Simulation summary

Calculations on Sb2Se5 (P21) with r²SCAN+rVV10 yield a mass density of 5.25 g/cc, an energy relative to competing phases of 55 meV atom⁻¹ and an E_coh of 2.88 eV per atom. With DFT-r2SCAN, we obtain for CaNbN2 (R-3m) a net transport spin polarization along the majority-spin direction of 0.00 %, a minimum plasma frequency over all directions of 3.66 eV, an intraband plasma frequency maximised over crystal directions of 5.53 eV, a product of bulk resistivity and electron mean free path of 11.2 10⁻¹⁶ Ω m², a ρ × λ (best axis) of 9.2 10⁻¹⁶ Ω m² and a product of bulk resistivity and mean free path along the least favourable axis of 20.1 10⁻¹⁶ Ω m². With r²SCAN+rVV10, quasi-harmonic to first order, we obtain for NaBC (P63/mmc) a r²SCAN orientation-averaged coefficient of linear thermal expansion at 300 K of 8.3 ×10⁻⁶ K⁻¹, a linear thermal expansivity α averaged from 300 K to 1000 K using the r2SCAN meta-GGA of 10.7 ×10⁻⁶ K⁻¹, a mode-averaged Grüneisen parameter at 300 K calculated with the r²SCAN functional of 1.23 and an αV BT (300 K, r²SCAN) of 3.17 MPa/K. Calculations on the (121) surface of ZrNb9 (P4/m) with DFT-r2SCAN yield a work function Φ of 4.49 eV.